Calculated properties

## tetragonal Ta4CoAs (No. 125)
r2SCAN+rVV10 results
density: 15.01 g/cm³
energy above competing phases: -99 meV/atom
cohesive energy: 7.35 eV/atom
states at Fermi level: 0.27 per eV per atom

## kesterite Na2ZnSnS4
DD-RSH-CAM with spin-orbit coupling results
computed excess of the least direct gap over the band gap by DD-RSH-CAM: 0.00 eV